First-principles data

According to HSE06, a (1 1 0)-oriented surface of AlNbO$_{4}$ in I4$_{1}$md (thickness t = 9.1 Å) has a theoretical band gap of 4.2 eV.
According to HSE12s, the (110) surface of GdCrO4 in I41/amd (5.1 Å film) has a net magnetic moment μ of 1.3 μB per atom.
At the r²SCAN+D3(BJ)-ATM level, a neutral C vacancy defect (VC) (next to 3 Mo and 3 Ti) in Ti$_{2}$Mo$_{2}$C$_{3}$ in R$\bar{3}$m (28-atom simulation cell, with respect to the elemental phases) shows a formation energy of 2.0 eV.
At the LDA level, P on the Se site (PSe) (site 2 of 3) in Ba$_{2}$GeSe$_{4}$ in P2$_{1}$/m (1/16 substitution) (remark: doubtful) shows a theoretical largest E$_{g}$ near the Fermi energy of 0.856 eV.
At the LDA level, a (1 1 0)-oriented surface of Ca$_{2}$AuGa in Fm$\bar{3}$m (thickness t = 10.2 Å) shows a theoretical band gap of 0.0 eV.
According to PBEsol, Sc substituting for Ta in Ba2LaTaO6 in C2/m (1 in 4) has a substitutional energy of 4.3 eV.
At the HSE06 level, the (110) surface of monoclinic ZrO2 in P21/c (3.6 Å film) shows a mean nearest-neighbour distance of 1.978 angstrom, a separation of the film's two opposite outermost atomic planes of 2.080 angstrom and a shortest interatomic distance of 1.900 angstrom.
At the PBEsol level, Ge on the As site (GeAs) (next to 3 Mo and 1 Nb) in MoNbAs$_{3}$ in C2/m (1/18 substitution) shows a density of electronic states g(E) within roughly 0.4 eV on either side of the Fermi level of 0.459 states/eV per atom.